DFT results

We ran HSE06 on a defect complex of an O vacancy and 2 N substituted for 2 adjoining O in the vicinity of the a-SiO₂–a-InGaZnO₄ interface (structural model 2) (1.2 Å into the amorphous InGaZnO4 from interface 1) (remark: one site in one model; the defect moves or rebonds away from this site; a nearby site is lower; a lower structure may be missing; includes a wider rearrangement of the stack; not checked against measurements) and found that its ΔE_pass vs. gas-phase N₂ and O₂ molecules, negative if exothermic, E_F at the mid-gap of a-InGaZnO₄ is 8.41 eV.
We ran r²SCAN on a single oxygen vacancy flanked by 2 N that substitute for 2 O, near the interface of amorphous HfO₂ on amorphous In₂O₃ (2.0 Å into the amorphous HfO2 from interface 1) (remark: one site in one model; a lower structure may be missing; includes a wider rearrangement of the stack; not checked against measurements) and found that its ΔE_pass vs. gas-phase N₂ and O₂ molecules, negative if exothermic, E_F at the mid-gap of a-In₂O₃ is 8.08 eV.